DFT results

TaAl in P21/m by DFT (PBEsol) => K_0 163 GPa
Pt2RhAl in P4/mmm by HSE12 => K_0 256 GPa
tetragonal Ni2CaSi2N in I4/mmm by DFT (PBEsol) => K_0 143 GPa
Mg2HfTiO6 in R3 by DFT (PBEsol) => K_0 160 GPa
Ga3AlBN5 in R3m by PET-MAD-S 1.6 (machine-learned potential) => K_0 210 GPa
monoclinic ZnAg2SiSTe3 in Cm by DFT (PBEsol) => K_0 53 GPa
Ba2TiCuN in P4/mmm by DFT (PBEsol) => K_0 49 GPa
tetragonal Pd2PtZr in P4/mmm by PET-OMAD-S (machine-learned potential) => K_0 192 GPa
tetragonal AlIn2NAs2 in I-4m2 by PET-OMAD-S (machine-learned potential) => K_0 77 GPa
orthorhombic PtPdBa2Ge6 in Amm2 by MACE-MPA-0 (machine-learned potential) => K_0 69 GPa
tetragonal Cs2TeCl4Br2 in I4/mmm by PET-OMat-S+D3(BJ) (machine-learned potential) => K_0 12 GPa
cubic PbAlPt in F-43m by hybrid DFT (HSE06) => K_0 107 GPa
In4NAs2Bi in I-4 by DFT (PBEsol) => K_0 60 GPa
tetragonal SnGe4C in I-4m2 by PET-OMAD-S (machine-learned potential) (remark: doubtful: the cell is unstable against strain in DFT) => K_0 79 GPa
Sc2RuCu2 in I4/mmm by PET-OMat-S (machine-learned potential) => K_0 111 GPa
cubic AlYLaAg in F-43m by DFT (PBEsol) => K_0 61 GPa
Ag4Si in I-42m by hybrid DFT (HSE06) => K_0 81 GPa
2H-AlN by DFT (PBEsol) => K_0 202 GPa [experiment: bulk modulus 210 GPa (wurtzite, derived from measured elastic constants)]
orthorhombic InAl3Zn2Zr2 in Fmmm by hybrid DFT (HSE06) => K_0 105 GPa
tetragonal NbAsP in P4/nmm by DFT (PBEsol) => K_0 154 GPa
tetragonal Ni3Zr5 in P4/mmm by PET-OMat-S (machine-learned potential) => K_0 113 GPa
tetragonal Tl2BaTe4 in P4/nbm by PET-OMAD-S (machine-learned potential) => K_0 19 GPa
hexagonal NaKRbAs in P6_3mc by DFT (PBEsol) => K_0 16 GPa
cubic ordered LaSe0.75S0.25 in Pm-3m by DFT (LDA) => K_0 86 GPa